Computed values

[r2SCAN] NaPr2OsO6 (P21/c), 189Os Mössbauer spectrum: Os Mössbauer quadrupole coupling constant e²qQ = 2.81 mm/s, electric field gradient V_zz at Os = 3.95 ×10²¹ V/m², (V_xx − V_yy)/V_zz at the Os site = 0.30
[r2SCAN with spin–orbit coupling] TiNi2Ir (P4/mmm, #123): Ni orbital moment for magnetization along the c axis = 0.029 μ_B, orbital moment per Ni atom (M ∥ a) = 0.016 μ_B, orbital moment per Ir atom (M ∥ a) = 0.028 μ_B